- Sr5Ge2N6 [C2/c], missing Ge atom: r2SCAN with HSE06 band edges number of unpaired spins in charge state +2 0.00, number of unpaired spins in charge state 0 0.00, number of unpaired spins in charge state -1 1, number of unpaired spins in charge state -2 0.00, number of unpaired spins in charge state -4 0.00
- Cd4SeS3 [R3m], N on S's site, site 3a at 0 0 0.06: r2SCAN+rVV10 with HSE06 band edges (remark: further charges may be stable) number of unpaired spins in charge state 0 1, number of unpaired spins in charge state -1 0.00
- BaZrN2 [P4/nmm], Ba antisite on the Zr site: r2SCAN with HSE06 band edges number of unpaired spins in charge state -1 1, number of unpaired spins in charge state -2 0.00
- Ruddlesden-Popper Ba2ZrO4 [I4/mmm], Ni dopant on a Zr site: r2SCAN with HSE06 band edges (remark: further charges may be stable) number of unpaired spins in charge state 0 0.00, number of unpaired spins in charge state -1 1, number of unpaired spins in charge state -2 2
- LiNbO2 [R3m], F on O's site, site 3a at 0 0 0.42: r2SCAN with HSE06 band edges (remark: further charges may be stable) number of unpaired spins in charge state +1 0.00, number of unpaired spins in charge state 0 1, number of unpaired spins in charge state -1 0.00
- Mg2Cd3Se5 [I-4m2], Cd antisite on the Se site, on the 2c site with fractional coordinates (0, 0.5, 0.25): r2SCAN+rVV10 with HSE06 band edges number of unpaired spins in charge state +2 0.00, number of unpaired spins in charge state +1 1, number of unpaired spins in charge state 0 0.00
- Rb3PdH5 [P4/mbm], Ca dopant on a Rb site, 4h site at (0.18, 0.68, 0.5): r2SCAN with HSE06 band edges (remark: further charges may be stable) number of unpaired spins in charge state +1 0.00, number of unpaired spins in charge state 0 1
- Mg2(SeO3)F2 [Pnma], F vacancy: r2SCAN with HSE06 band edges (remark: further charges may be stable) number of unpaired spins in charge state +1 0.00, number of unpaired spins in charge state 0 1, number of unpaired spins in charge state -1 0.00
- MgTi2O2(PO4)2 [P2_1/c], Nb dopant on a Ti site: r2SCAN with HSE06 band edges number of unpaired spins in charge state +1 0.00, number of unpaired spins in charge state 0 1
- brannerite-type MgV2O6 [C2/m], O vacancy, site 4i at 0.35 0 0.89: r2SCAN with HSE06 band edges (remark: further charges may be stable) number of unpaired spins in charge state +2 0.00, number of unpaired spins in charge state +1 1
- Mg4TeSe3 [R3m], missing Te atom: r2SCAN+rVV10 with HSE06 band edges number of unpaired spins in charge state +2 0.00, number of unpaired spins in charge state +1 1, number of unpaired spins in charge state 0 0.00
- BiZn2VO6 [P-1], Cr dopant on a Zn site, Wyck. 2i, x/a = 0.28, y/b = 0.39, z/c = 0.67: r2SCAN with HSE06 band edges number of unpaired spins in charge state +4 0.00, number of unpaired spins in charge state +3 1, number of unpaired spins in charge state +2 2, number of unpaired spins in charge state +1 3, number of unpaired spins in charge state 0 4, number of unpaired spins in charge state -1 5
- AgCuZnSnTe4 [I-4], missing Sn atom: r2SCAN+rVV10 with HSE06 band edges number of unpaired spins in charge state +2 0.00, number of unpaired spins in charge state +1 1
- Hf2N2S [Immm], Si dopant on a N site: r2SCAN with HSE06 band edges (remark: further charges may be stable) number of unpaired spins in charge state +3 0.00, number of unpaired spins in charge state +2 1, number of unpaired spins in charge state -1 0.00
- Ti3Sn7O20 [Cmmm], Cl on O's site, site 8o at 0.2 0 0.3: r2SCAN with HSE06 band edges (remark: further charges may be stable) number of unpaired spins in charge state +1 0.00, number of unpaired spins in charge state 0 1
- Sc2(SeO3)3 [P6_3/m], native O interstitial: r2SCAN with HSE06 band edges number of unpaired spins in charge state +2 2, number of unpaired spins in charge state 0 0.00, number of unpaired spins in charge state -2 0.00